DFT results

[PET-MAD-S 1.6 (machine-learned potential)] Al2In2PAs3 (space group P3m1, #156), +2.4% biaxial strain in the (10-10) plane: volume = 25.7 Å³ per atom
[DFT-r2SCAN] Cs2MoF5 (space group P4/mmm), -1.5% biaxial strain in the (001) plane (remark: not the ground state): magnetic moment = 0.38 μB per atom
[DFT-HSE06] Bi2CsF7 (space group Cmmm, #65), +0.75% uniaxial strain along [001]: computed band gap = 4.84 eV
[PET-OMat-S (machine-learned potential)] NaTlSe2 (space group R3m) (remark: without LO-TO splitting): highest zone-center phonon = 154 cm⁻¹
[SevenNet-l3i5+D3(BJ) (machine-learned potential)] Bi2MgTe4 (space group R-3m, #166): shear modulus (Hill average) = 18.51 GPa, Young's modulus (Hill average) = 47.59 GPa, elastic constant C11 = 66.58 GPa, elastic constant C12 = 24.02 GPa, elastic constant C13 = 27.23 GPa, elastic constant C33 = 46.67 GPa
[WC] BiRh4Mn4Sb3 (space group P-43m, #215): density of states within about 0.4 eV of the Fermi level = 0.647 states/eV per atom, spin polarisation near the Fermi level = 16.30 %, largest spin moment on one atom = 3.474 μB
[DFT-r2SCAN] MgTi2Cr (space group P4/mmm), on the lattice of MgTi2Mo: lowest optical phonon at the zone centre (negative if imaginary) = 110.3 cm⁻¹
[DFT-HSE06] SnPb4S4Se (space group R3m, #160) (remark: without LO-TO splitting): highest zone-center phonon = 237 cm⁻¹